At the SevenNet-l3i5 (machine-learned potential) level, half-Heusler GeIrTa ((110) biaxial strain, ε = +2.4%) shows a volume per atom of 19 Å^3/atom.